Calculated properties

HSE06-D3(BJ)//r²SCAN+rVV10 predicts that the reaction B(C2H5)3(g) + H* → B(C2H5)2* + C2H6(g) (exchange with a surface group; the molecule's C atom bonds to the surface group's H atom, and the rest of the molecule stays on the surface) at a surface N adatom on H-covered InN(0001)-2×2 with N adatoms (1.30 nm² cell) (remark: not checked against measurements) has an E$_{ads}$ before reaction (negative = bound) of -1.72 eV, an E(separated products) − E(separated reactants) of -1.59 eV, an energy change from separated reactants to products still adsorbed on the surface of -1.94 eV and a product desorption energy of 0.35 eV.
harmonic transition-state theory on r²SCAN+rVV10//rev-vdW-DF2 gives MoF$_6$* dissociation into MoF$_5$* and F* on Si-terminated Mo$_3$Si(110) with 5.2 preadsorbed I atoms per nm² (simulation cell of 1.35 nm² in the surface plane) (remark: the same calculation in rev-vdW-DF2 missed its lab check on clean surfaces' barriers; may be too fast, as any rise to the separated fragments isn't counted) a log10(k$_f$/s⁻¹) at 200 °C of 7.8, a log10(k$_f$/s⁻¹) at 300 °C of 8.6 and a log10(k$_f$/s⁻¹) at 400 °C of 9.2.
r²SCAN ΔSCF on r²SCAN+rVV10 geometries gives a C atom (in C8H13Pt; bonded to H and 2 C, and to Ir of the surface; one of 2 alike) of the adsorbed product of the step Pt(MeCp)Me3 → Pt(MeCp)Me2* + Me* on pristine Ir(111) (adsorbate coverage of 0.98 per nm²) (remark: not checked against measurements; the product may have lower forms) a core-level C 1s binding-energy shift (relative to C bonded to H, 2 C and Pt in gaseous Pt(MeCp)Me3, C-C 1.43 Å, C-Pt 2.33 Å, after adding the adsorbate-free surface's work function) of -0.78 eV, an initial-state part of the C 1s shift (relative to C bonded to H, 2 C and Pt in gaseous Pt(MeCp)Me3, C-C 1.43 Å, C-Pt 2.33 Å, after adding the adsorbate-free surface's work function) of 1.49 eV and a final-state (screening) part of the C 1s shift (relative to C bonded to H, 2 C and Pt in gaseous Pt(MeCp)Me3, C-C 1.43 Å, C-Pt 2.33 Å, after adding the adsorbate-free surface's work function) of -2.27 eV.
HSE06 gives Ca_W defect in a free-standing 2H-WS$_2$ monolayer (remark: such sites, shapes and spins missed their lab check) a net magnetic moment from spin at q = +1 of 1 μ_B, a d$_{min}$(Ca–S) in charge state +1 of 2.62 angstrom, a Bader net charge on calcium in charge state +1 of 1.36 e, a d$_{min}$(Ca–S) in charge state 0 of 2.62 angstrom, a Bader net charge on calcium in charge state 0 of 1.35 e and a net magnetic moment from spin at q = -1 of 1 μ_B.